CH3CH(CH3)OH* dissociation to CH3CH(CH3)O* and H* on the Ru(0001) surface with 1.9 preadsorbed EtCp ligands per nm², in-plane cell area 1.59 nm² by r²SCAN+rVV10//rev-vdW-DF2 (remark: the same calculation in rev-vdW-DF2 missed its lab check on clean surfaces' barriers) => activation barrier from the adsorbed reactant 0.51 eV
H-transfer step from adsorbed CH2CHC(O)CHCHCCH to the Mo(110) surface, CH2CHC(O)CHCHCCH* → CHCHC(O)CHCHCCH* + H* by rev-vdW-DF2 (remark: this method missed its lab check) => activation barrier from the adsorbed reactant 0.56 eV, energy of the transition state relative to the gas-phase reactant -6.72 eV